AlMn₂Cr (space group P4/mmm) | PET-OMat-S (machine-learned potential) | V/N: 11.7 A^3/atom
Ga₃InBP₅(11-20) surface (space group R3m), 7.6 Å film | rev-vdW-DF2 | ionization potential: 5.37 eV
KRb₄I₅(110) surface (space group I4/mmm), 14.5 Å film | r²SCAN | ionization potential: 5.85 eV
zinc metasilicate(010) surface (space group Pnc2), 10.8 Å film | HISS | CBM depth below vacuum: 2.77 eV